{"formula": "Gd3BiO7", "sg": "P-1", "xc": "r2SCAN", "maximum phonon frequency [cm-1]": 667, "mean phonon frequency [cm-1]": 300, "TD derived from the average phonon frequency [K]": 575, "largest phonon band gap [cm-1]": 0, "zero-point energy [meV/atom]": 55.8, "specific heat cv at 298 K [J g⁻¹ K⁻¹]": 0.283}